Simulation summary

formula	space group	system	functional	CBM effective mass [m₀]
CaAt₂	P-3m1	+2% biaxial strain in the (0001) plane	r2SCAN+rVV10	0.21